Calculated properties

Q: What does RPBE ΔSCF on r²SCAN+rVV10 geometries give for a surface Ta atom (bonded to 5 N, and to N of the adsorbate; 0.3 Å below the adsorbate-free surface's top heavy atom; Ta-N 2.08 to 2.45 Å, Ta-adsorbate N 1.93 Å) beside reacted W(NtBu)2(NMe2)2 (split into C10H24N3W (on N and Ta) and C2H6N (on Ta)) on uncovered, distorted (100) face of TaN in its cubic phase (coverage 0.65 per nm²) (remark: its lab check passed, but had no case like this; the thin slab distorts; the surface is metastable, as it has a lower form; the slab is probably too thin, so it may be 0.4 eV off; its calibration, in a metal, may not carry over; other products may be lower)?
A: The E_B(Ta 4f7/2) (E_F = 0, calibrated to one experimental line) is 24.40 eV.

Q: What does PBEsol ΔSCF on r²SCAN+rVV10 geometries give for a surface Ta atom (bonded to H and 10 Ta, and to C of the adsorbate; 0.1 Å above the adsorbate-free surface's top heavy atom; one of 4 alike) beside reacted Pt(MeCp)Me3 (split into C8H13Pt (on Ta) and CH3 (on Ta)) on bare Ta(110) (coverage 0.81 per nm²) (remark: its lab check passed, but had no case like this; other products may be lower)?
A: The E_B(Ta 4f7/2) (E_F = 0, calibrated to one experimental line) is 21.95 eV and the Ta 4f7/2 binding energy shift relative to the substrate peak is 0.39 eV.